First-principles data

polar tetragonal (P4mm) PbTiO3(001) slab between the (001) faces of two short-circuited silver electrodes, 16 cation planes thick, ending in TiO2 below and PbO above, fcc Ag strained to fit the film, abrupt single-domain model, polarized toward the top interface, planes counted from the interface that the polarization points away from
functional: r2SCAN+rVV10
remark: not checked against measurements; the electrode is strained by up to 5.0%
out-of-plane component of the cation–anion relative polar displacement for cation layer 1: 0.33 angstrom
out-of-plane component of the cation–anion relative polar displacement for cation layer 2: 0.32 angstrom
out-of-plane component of the cation–anion relative polar displacement for cation layer 3: 0.29 angstrom
out-of-plane component of the cation–anion relative polar displacement for cation layer 4: 0.36 angstrom
out-of-plane component of the cation–anion relative polar displacement for cation layer 5: 0.28 angstrom
out-of-plane component of the cation–anion relative polar displacement for cation layer 6: 0.36 angstrom

a shorted capacitor of wurtzite Zn0.67Mg0.33O (0001) between Al-ended IrAl(001) electrodes, 8 cation planes thick, ordered alloy with zigzag chains of the rarer cation, CsCl-type IrAl strained to fit the film, single domain, planes counted from the interface that the polarization points away from
functional: r2SCAN+rVV10
remark: not checked against measurements; the electrode is strained by up to 6.2%; an interface reacted
out-of-plane component of the cation–anion relative polar displacement for cation layer 1: 0.67 angstrom
out-of-plane component of the cation–anion relative polar displacement for cation layer 2: 0.66 angstrom
out-of-plane component of the cation–anion relative polar displacement for cation layer 3: 0.64 angstrom
out-of-plane component of the cation–anion relative polar displacement for cation layer 4: 0.63 angstrom
out-of-plane component of the cation–anion relative polar displacement for cation layer 5: 0.61 angstrom
out-of-plane component of the cation–anion relative polar displacement for cation layer 6: 0.61 angstrom